a short-circuited TiN(111)/Hf0.5Zr0.5O2(001)/TiN(111) capacitor with a polar Pca2_1 film and Ti-terminated electrodes (8 cation planes thick, ordered alloy, rock-salt TiN strained to fit the film, abrupt single-domain model, polarization counted from cubic fluorite, with 1/2 N added for each outermost cation at its top interface, at the bottom electrode) was studied in r2SCAN+rVV10 (remark: this method missed its lab check; a band edge is near the Fermi level in r2SCAN+rVV10, so carriers may spill into the film; includes any change in the interface's bonding), where its ΔφBn on switching P from pointing toward the electrode to pointing away from it equals 0.34 eV, its n-type Schottky barrier shift for P away from the electrode relative to P toward it, rescaled to a thick ferroelectric layer equals 0.41 eV and its effective interfacial screening length equals 0.033 Å.

a shorted capacitor of polar (Pca21) Hf0.5Zr0.5O2 (001) between W(110) electrodes (8 cation planes thick, ordered alloy, bcc W strained to fit the film, abrupt single-domain model, polarization counted from cubic fluorite, with 1/2 H added for each outermost cation at its top interface, at the top electrode) was studied in RPBE on r2SCAN+rVV10 geometries (remark: the same calculation in r2SCAN+rVV10 missed its lab check; includes any change in the interface's bonding), where its ΔφBn on switching P from pointing toward the electrode to pointing away from it equals 0.07 eV.

a SrRuO3/t-PbTiO3 (P4mm)/SrRuO3 (001) junction with RuO2-terminated electrodes at zero bias (short circuit) (17 cation planes thick, ending in PbO, cubic perovskite SrRuO3 strained to fit the film, abrupt single-domain model, with Ba in place of all the outermost cations at its top interface, at the top electrode) was studied in r2SCAN+rVV10 (remark: this method missed its lab check; carriers spilled into the film in r2SCAN+rVV10, so barriers and fields reflect a pinned band edge, not the interface; sensitive to spin; a band edge is near the Fermi level in r2SCAN+rVV10, so carriers may spill into the film; includes any change in the interface's bonding), where its ΔφBn on switching P from pointing toward the electrode to pointing away from it equals 1.88 eV, its n-type Schottky barrier shift for P away from the electrode relative to P toward it, rescaled to a thick ferroelectric layer equals 3.33 eV and its effective interfacial screening length equals 0.161 Å.

Within RPBE on r2SCAN+rVV10 geometries, a shorted capacitor of polar (Pca21) Hf0.5Zr0.5O2 (111) between Ir(111) electrodes (6 cation planes thick, ordered alloy, fcc Ir strained to fit the film, abrupt single-domain model, polarization counted from cubic fluorite) (remark: the same calculation in r2SCAN+rVV10 missed its lab check; includes any change in the interface's bonding) is found to have a ΔφBn on switching P from pointing toward the electrode to pointing away from it of -0.14 eV.

Within PBEsol with a finer k-mesh on r2SCAN+rVV10 geometries, a SrMoO3/t-PbTiO3 (P4mm)/SrMoO3 (001) junction with MoO2-terminated electrodes at zero bias (short circuit) (17 cation planes with PbO outermost, SrMoO3 (Pm-3m perovskite) strained to the film's in-plane cell, sharp-interface monodomain model) (remark: the same calculation in r2SCAN+rVV10 missed its lab check; sensitive to the k-mesh; carriers spilled into the film in r2SCAN+rVV10, so barriers and fields reflect a pinned band edge, not the interface; includes any change in the interface's bonding) is found to have a ΔφBn on switching P from pointing toward the electrode to pointing away from it of 1.06 eV.

a shorted capacitor of wurtzite AlN (0001) between Cu(110) electrodes (8 cation planes thick, fcc Cu strained to fit the film, abrupt single-domain model) was studied in PBEsol on r2SCAN+rVV10 geometries (remark: the same calculation in r2SCAN+rVV10 missed its lab check; includes any change in the interface's bonding), where its ΔφBn on switching P from pointing toward the electrode to pointing away from it equals 1.10 eV.

an orthorhombic (Pca2_1) Hf0.5Zr0.5O2(001) ferroelectric capacitor with Mo(110) electrodes at zero bias (8 cation planes thick, ordered alloy, bcc Mo strained to fit the film, abrupt single-domain model, polarization counted from cubic fluorite, with 1/2 O removed and 1/2 N added for each outermost cation at its top interface, at the bottom electrode) was studied in LDA on r2SCAN+rVV10 geometries (remark: the same calculation in r2SCAN+rVV10 missed its lab check; includes any change in the interface's bonding), where its ΔφBn on switching P from pointing toward the electrode to pointing away from it equals 0.18 eV.

Within RPBE on r2SCAN+rVV10 geometries, a SrMoO3/t-KNbO3 (P4mm)/SrMoO3 (001) junction with SrO-terminated electrodes at zero bias (short circuit) (17 cation planes with NbO2 outermost, SrMoO3 (Pm-3m perovskite) strained to the film's in-plane cell, sharp-interface monodomain model) (remark: the same calculation in r2SCAN+rVV10 missed its lab check; sensitive to the k-mesh; carriers spilled into the film in r2SCAN+rVV10, so barriers and fields reflect a pinned band edge, not the interface; rough, as the potential in the film isn't linear; includes any change in the interface's bonding) is found to have a ΔφBn on switching P from pointing toward the electrode to pointing away from it of 0.01 eV.